| compound | symmetry | method | remark | result |
|---|---|---|---|---|
| monoclinic TlLu(CO3)2 | C2/c | r2SCAN meta-GGA | - | d_NN(C–O) 1.28 Å; d_NN(Lu–O) 2.18 Å; d_NN(Tl–O) 2.77 Å |
| monoclinic Mn(NH3)2Cl2 | C2/m | r2SCAN+U+rVV10 | - | Mn 3d orbital occupancy per atom 5.2; VBM-referenced center of mass of the occupied Mn 3d partial DOS -2.88 eV; N 2p orbital occupancy per atom 4.4; VBM-referenced center of mass of the occupied N 2p partial DOS -5.98 eV; H 1s orbital occupancy per atom 0.4; VBM-referenced center of mass of the occupied H 1s partial DOS -7.28 eV |
| orthorhombic ZnAlF5·2H2O | Imma | r2SCAN meta-GGA | - | electric field gradient V_zz at Zn -4.36 ×10²¹ V/m²; (V_xx − V_yy)/V_zz at the Zn site 0.10; Zn NQCC (absolute value) 12.8 MHz; max. NQR freq. (Zn) 3.85 MHz; electric field gradient V_zz at Al 1.42 ×10²¹ V/m²; (V_xx − V_yy)/V_zz at the Al site 0.08 |
| monoclinic Rh2PtZn | Cm | r2SCAN meta-GGA | - | Rh 4d orbital occupancy per atom 8.3; rhodium 4d band centre (filled states only, Fermi level at zero) -2.68 eV; Pt 5d orbital occupancy per atom 9.0; platinum 5d band centre (filled states only, Fermi level at zero) -3.70 eV; Zn 3d orbital occupancy per atom 10; zinc 3d band centre (filled states only, Fermi level at zero) -7.20 eV |
| hexagonal Mg4IrPtSn2 | P-6m2 | r2SCAN meta-GGA | - | d_NN(Ir–Sn) 2.64 Å; d_NN(Pt–Sn) 2.64 Å; d_NN(Mg–Ir) 2.76 Å; d_NN(Mg–Pt) 2.84 Å |
| La4SbAs2S | Imma | r2SCAN+rVV10 | - | mean atoms-in-molecules (AIM) basin volume for La 23.4 Å³; mean atoms-in-molecules (AIM) basin volume for Sb 41.4 Å³; mean atoms-in-molecules (AIM) basin volume for As 35.6 Å³; mean atoms-in-molecules (AIM) basin volume for S 32.1 Å³ |
| tetragonal Ca2AgBi | P4/mmm | r2SCAN+rVV10 | - | plasma frequency 3.23 eV; square root of the mean-square Fermi velocity 6.37 ×10⁵ m/s; product of electrical resistivity ρ and carrier mean free path λ 32.7 ×10⁻¹⁶ Ω m²; plasma frequency along the direction where it is lowest 2.52 eV; largest principal plasma frequency 4.31 eV; ρλ along the most favorable axis 19.1 ×10⁻¹⁶ Ω m² |
| monoclinic Tl6Br3ClF2 | C2/m | r2SCAN+rVV10 | - | Tl 6s orbital occupancy per atom 1.9; VBM-referenced center of mass of the occupied Tl 6s partial DOS -3.92 eV; Tl 6p orbital occupancy per atom 0.6; VBM-referenced center of mass of the occupied Tl 6p partial DOS -3.22 eV; Br 4p orbital occupancy per atom 5.3; VBM-referenced center of mass of the occupied Br 4p partial DOS -2.12 eV |
| monoclinic Pd2AsTe | P2_1/c | r2SCAN meta-GGA | - | Te 5s orbital occupancy per atom 1.8; tellurium 5s band centre (filled states only, Fermi level at zero) -11.95 eV; Te 5p orbital occupancy per atom 4.1; tellurium 5p band centre (filled states only, Fermi level at zero) -3.86 eV |
| Ba2Mg3Zn4 | Cmce | r2SCAN meta-GGA | - | plasma frequency 2.69 eV; square root of the mean-square Fermi velocity 3.52 ×10⁵ m/s; product of electrical resistivity ρ and carrier mean free path λ 26.1 ×10⁻¹⁶ Ω m²; plasma frequency along the direction where it is lowest 2.56 eV; largest principal plasma frequency 2.93 eV; ρλ along the most favorable axis 23.6 ×10⁻¹⁶ Ω m² |
| tetragonal NaIr2Ga2 | P4/mbm | r2SCAN meta-GGA | - | plasma frequency 4.09 eV; square root of the mean-square Fermi velocity 6.83 ×10⁵ m/s; product of electrical resistivity ρ and carrier mean free path λ 20.8 ×10⁻¹⁶ Ω m²; plasma frequency along the direction where it is lowest 3.95 eV; largest principal plasma frequency 4.36 eV; ρλ along the most favorable axis 16.8 ×10⁻¹⁶ Ω m² |
| tetragonal HfZr3Pt2 | P4mm | r2SCAN meta-GGA | metallic, and in good metals electrons carry most of the heat | B/G ratio 2.46; longitudinal speed of sound 4.42 km/s; sound velocity v_T (shear mode) 2.27 km/s; average sound velocity 2.54 km/s; T_D 280 K; minimum lattice thermal conductivity κ_min 0.68 W/m·K |
| Ag7Au4Sb | C2/m | HSE06 hybrid DFT | - | computed fundamental gap including spin–orbit effects 0.00 eV |
| rhombohedral Pd3Au3Te8 | R-3m | r2SCAN+rVV10 | - | mean atoms-in-molecules (AIM) basin volume for Pd 18.1 Å³; mean atoms-in-molecules (AIM) basin volume for Au 26.9 Å³; mean atoms-in-molecules (AIM) basin volume for Te 29.7 Å³ |
| tetragonal VMnAl | P4/nmm | r2SCAN meta-GGA | - | mean atoms-in-molecules (AIM) basin volume for V 12.4 Å³; mean atoms-in-molecules (AIM) basin volume for Mn 15.9 Å³; mean atoms-in-molecules (AIM) basin volume for Al 13.5 Å³ |
| orthorhombic La5RuGa2 | Pbam | r2SCAN meta-GGA | - | Ga 4s orbital occupancy per atom 1.2; gallium 4s band centre (filled states only, Fermi level at zero) -5.63 eV; Ga 4p orbital occupancy per atom 2.2; gallium 4p band centre (filled states only, Fermi level at zero) -1.00 eV |